First-principles data

At the r2SCAN meta-GGA level, LiTaNb2O8 in Cm, no. 8 shows an average distance between Nb and its 5 nearest neighbours of 1.956 Å and an average distance between Ta and its 5 nearest neighbours of 1.967 Å.